Computed values

We ran LAK on Ca2InIO6 (space group R3) (remark: doubtful) and found that its m_e* is 0.71 m0.